First-principles data

surface reaction between N(CH3)2* and H2O* giving HN(CH3)2* and OH* on molybdenum (110); r2SCAN+rVV10//rev-vdW-DF2 (remark: not checked against measurements); reaction energy at infinite separation of the adsorbed species: -0.76 eV
InAs (F-43m) with Si on 1.56% of the In sites (2.8×10²⁰ cm⁻³), periodic array of neutral dopants, at the undoped r2SCAN+rVV10 lattice, no spin-orbit coupling; LAK on r2SCAN geometries (remark: not checked against measurements); number of delocalised electrons contributed per dopant: 1
amorphous InGaZnO4 of low density (5.24 g/cm³), O atom (bonded to 2 Ga and 1 Zn; 3.49 Å from the defect) at interstitial H (charge -1; as H on metal; nearest metals Zn at 1.7 Å, Zn at 1.8 Å, Zn at 2.9 Å, In at 3.0 Å and Ga at 3.6 Å); r2SCAN (remark: such values missed their lab check; a learned potential made the glass; usually not the lowest form at this charge; includes a lasting rearrangement of the glass); ¹⁷O quadrupolar coupling constant C_Q: 5.12 MHz; asymmetry η_Q of the quadrupole coupling tensor: 0.57
W5Si3 [I4/mcm], W on Si's site, the 8h Si site; LAK + defect scattering theory (remark: not checked against measurements; spin-orbit coupling would change it); average residual resistivity per at.% over crystal directions, dilute limit: 53.9 μΩ cm per at.%